Computed values

| Compound | Functional | Remark | 0 K thermochemical limit for the reaction [eV] |
|---|---|---|---|
| gas-phase negative ion formation via e⁻ + SiH$_{2}$FBr → SiH$_{2}$F⁻ + Br | ωB97M-V//ωB97X-D3(BJ) | not checked against measurements | 2.57 |